With a mean-field microkinetic model on optB88-vdW//rev-vdW-DF2 (worse than guessing on published processes), we obtain for thermal ALD of Rh on Rh(111) from RhCl3, then (CH3)3CNH2 (doses: 10 Pa for 2 s then 100 Pa for 10 s, with 5 s purges) (remark: this model missed its lab check; unlimited, CVD-like growth from an endless supply of gas, with solid C favoured) a net Rh growth per cycle (400 °C) of 22 atoms/nm².